Simulation summary

Formula  Symmetry  Case  Functional  Remark  Result
SiGe  F-43m  recoiling Si atom, bonded to 4 Ge, 144-atom cell at 0 K, kicked along [-1 0.15 0.55], 46° from pointing at a bonded neighbour, on a line that passes 1.1 Å from the Ge atom 4.5 Å ahead  r2SCAN molecular dynamics  not checked against measurements  stored energy of the relaxed damage for a recoil energy of 29.7 eV 2.95 eV
WSe2  -  recoiling W atom, 2H polytype, bonded to 6 Se, 150-atom cell at 0 K, at r2SCAN+rVV10's lattice, kicked about 3° off the line of one of its bonds, towards that neighbour, 3° from pointing at a bonded neighbour, 131° from the c axis, on a line that passes 0.1 Å from the Se atom 2.5 Å ahead, one trajectory after a recoil of 17.2 eV  r2SCAN  not checked against measurements  stored energy of the relaxed damage 6.74 eV
ordered In0.5Ga0.5As  -  Ga knock-on, CuAu-ordered zinc blende, PKA bonded to 4 As, 144-atom supercell, 0 K, recoil ≈3° off [001], 55° from the nearest bond direction, impact parameter 1.9 Å to the As atom 4.6 Å ahead, single trajectory at E_PKA = 14.3 eV  HSE06 on r2SCAN geometries  not checked against measurements  stored energy of the relaxed damage 5.36 eV
InP  F-43m, #216  P knock-on, PKA coordinated by 4 In, 144-atom supercell, 0 K, recoil direction [0.17 -1 0.01], 48° from the direction to a bonded neighbor, impact parameter 1.7 Å with the In atom 4.6 Å ahead, single trajectory, PKA energy 15.7 eV  HSE06 on r2SCAN geometries  not checked against measurements  stored energy of the relaxed damage 5.06 eV